Calculated properties

transition-state theory on rev-vdW-DF2//r2SCAN+rVV10 predicts that H2 adsorbed on a full inhibitor layer of HCOOH (bound by HCOOH → CHO2* + ½ H2; 5.6 per nm²) on pristine TiN(100) (1.78 nm² supercell, gas pressure 10 Pa) (remark: r2SCAN+rVV10 missed its lab check on layers' densities and losses) has a log10 θeq of the intact molecule at 250 °C, neglecting reactions of -7.6.
transition-state theory on HSE06-D3(BJ)//r2SCAN+rVV10 gives the reaction O-H* + Co(iPr-amd)2 → O-Co(iPr-amd)* + HiPr-amd (Co(iPr-amd)2 = bis(N,N'-diisopropylacetamidinato)cobalt) on methylated amorphous SiO₂ with 2.8 Si-CH₃/nm² and 1.4 OH/nm² (model of SiOCH) (1.45 nm² supercell, gas pressure 10 Pa) (remark: r2SCAN+rVV10 missed its lab check on sticking probabilities; one patch of a glass that a learned potential made; the slab may have a lower form) a log10 of the site-normalised net rate (s⁻¹) at 150 °C, parallel reactions not considered of 4.1, a log10 of the site-normalised net rate (s⁻¹) at 250 °C, parallel reactions not considered of 4.0, a log10 of the site-normalised net rate (s⁻¹) at 350 °C, parallel reactions not considered of 3.3 and a log10 of the site-normalised net rate (s⁻¹) at 450 °C, parallel reactions not considered of 2.3.